Compound, Symmetry, System, Method, Remark, E_f [eV]
VTiTaO₆, P4₂nm, "neutral Ti(V) defect, 36-atom cell, from the pure elements", hybrid DFT (HSE06), doubtful: it includes the strain energy of another functional's geometry, -0.5
HfZrIr₄Zn₂, P4/mmm, "neutral Hf(Zr) defect, 32-atom cell, from the pure elements", BEEF-vdW, doubtful: it includes the strain energy of another functional's geometry, -0.3
Ge2Si, C2, "neutral Ge vacancy (site 2 of 4), 24-atom cell, Si-rich", rSCAN, doubtful: it includes the strain energy of another functional's geometry, 2.8
La₃AgAl₃Ge₂, P31m, "neutral V(Ge) defect, 27-atom cell, from the pure elements", r²SCAN+D3(BJ)-ATM+SOC, doubtful: it includes the strain energy of another functional's geometry, 2.0
Sc6InAl5, Immm, "neutral Sc vacancy (next to 7 Al, 1 In and 6 Sc), 24-atom cell, from the pure elements", DFT (LDA), doubtful: it includes the strain energy of another functional's geometry, 1.6
Mg₂Ni₃Si Laves phase, -, "neutral V(Mg) defect, 24-atom cell, from the pure elements", OFR2, doubtful: it includes the strain energy of another functional's geometry, 2.0
ScTaCr₄, F-43m, "neutral V(Cr) defect, 24-atom cell, from the pure elements", hybrid DFT (HSE06), doubtful: it includes the strain energy of another functional's geometry, 3.1
InGa₃As₄, Pm, "neutral V(As) defect (site 3 of 4), 32-atom cell, from the pure elements", DFT (r2SCAN), -, 2.9
NaInGe2O6, C2/c, "neutral F interstitial, 40-atom cell, from the pure elements", r²SCAN+D3(BJ), -, 0.0
Cs₂PdCuCl₆, I4/mmm, "neutral V(Cl) defect (next to 1 Cu and 1 Pd), 30-atom cell, from the pure elements", PET-OMat-S (machine-learned potential), -, 1.2
La₂YFe₉, R-3m, "neutral V(La) defect, 36-atom cell, from the pure elements", DFT (r2SCAN), -, 1.9
Li₃HTeO₄, P2₁/m, "neutral V(O) defect (next to 1 H), 36-atom cell, from the pure elements", r²SCAN+D3(BJ), -, 4.2
Pd₈As₂P, P-1, "neutral V(Pd) defect (11-fold site), 33-atom cell, from the pure elements", BEEF-vdW, doubtful: it includes the strain energy of another functional's geometry, 0.3
Al₂PAs, C2/m, "neutral V(As) defect, 32-atom cell, from the pure elements", OFR2, doubtful: it includes the strain energy of another functional's geometry, 1.5
Na₄BeAlSi₄O₁₂Cl, I-4, "neutral V(Si) defect, 46-atom cell, from the pure elements", hybrid DFT (HSE06), -, 16.0
Sn₃GeO₈, Cm, "neutral V(Sn) defect (site 1 of 3), 36-atom cell, from the pure elements", PET-OMat-S+D3(BJ) (machine-learned potential), -, 11.3
Sc₅Au₄In, P4/mmm, "neutral Sc(Au) defect (site 1 of 2), 40-atom cell, from the pure elements", r²SCAN+SOC, doubtful: it includes the strain energy of another functional's geometry, 1.9
Pd14CuBi, Amm2, "neutral Cu-on-Pd antisite (site 1 of 7), 32-atom cell, from the pure elements", MACE-MPA-0 (machine-learned potential), -, -0.1
Ba₂Sr₃In₅Sn, P-6m2, "neutral In(Sr) defect (5-fold site), 33-atom cell, from the pure elements", DFT (r2SCAN), -, 1.5
WMoGe₄, Cmmm, "neutral V(Mo) defect, 36-atom cell, from the pure elements", DFT-PBEsol, -, 2.0
RhAsP, P1, "neutral P vacancy (site 2 of 2), 36-atom cell, from the pure elements", DFT (r2SCAN), -, 3.1
Ba₃Zn₄Ge₂, C2/m, "neutral V(Ba) defect (site 2 of 2), 27-atom cell, from the pure elements", r²SCAN+SOC, doubtful: it includes the strain energy of another functional's geometry, 2.8
Mg₂Cd₂HgTe₅, C2, "neutral Te(Cd) defect, 30-atom cell, from the pure elements", hybrid DFT (HSE06), doubtful: it includes the strain energy of another functional's geometry, 2.6
Cd2ZnSSe2, P3m1, "neutral Cd-on-Zn antisite (next to 1 S and 3 Se), 36-atom cell, from the pure elements", DFT (LDA), doubtful: it includes the strain energy of another functional's geometry, 0.1